DFT results

a Ge vacancy near the interface of SiO2 on relaxed Si0.75Ge0.25(001) (depth in Si0.75Ge0.25 = 7.9 Å relative to interface 1, first-shell neighbours 1×Ge, 3×Si) was studied in HSE06 (remark: one site in one model; one charge is only metastable; this method missed its lab check), where its (+2/+1) charge transition level above the VBM of Si0.75Ge0.25 equals -0.32 eV, its Ec − E(+2/+1), Si0.75Ge0.25 equals 1.33 eV, its ε(+2/+1) − E_VBM, a-SiO2 equals 3.84 eV and its conduction band minimum of amorphous SiO2 minus the (+2/+1) charge transition level equals 3.63 eV.